According to PBEsol, ordered MnS0.5Se0.5 [R-3m, No. 166] has a largest atomic spin magnetic moment of 4.016 μ_B.
At the PBE+U level, Sr2Cr4O9F2 [C2/m, No. 12] shows a largest atomic spin magnetic moment of 2.270 μ_B.
At the r2SCAN level, CsYV2O7 [Pmc2_1, No. 26] shows a largest atomic spin magnetic moment of 0.000 μ_B.
According to PBE+U, EuPt4Tl2In2 [P6_3/mmc, No. 194] has a largest atomic spin magnetic moment of 6.670 μ_B.